Formula	Space group	Theory	Magnetic anisotropy constant [MJ/m³]	Magnetic anisotropy energy [meV per magnetic atom]
hexagonal Cr4GaC2As	P-6m2	r2SCAN + SOC	-0.33	-0.049
monoclinic CrSbS4	C2/m	r2SCAN + SOC	0.0046	0.0036
cubic Fe-Be compound FeBe5	F-43m	r2SCAN + SOC	-0.042	-0.013
tetragonal hafnium iron cobalt boride HfFeCoB2	I-4m2	r2SCAN + SOC	-1.61	-0.26
tetragonal Mg-Fe-Pd compound MgFePd14	P4/mmm	r2SCAN + SOC	-0.39	-0.57
orthorhombic barium calcium rhodium oxide BaCa2RhO5	Immm	r2SCAN + SOC	0.062	0.048
orthorhombic manganese iron boride MnFeB3	Cmcm	r2SCAN + SOC	0.53	0.065
Y2Mn2GeSiC	Cm	r2SCAN + SOC	0.11	0.042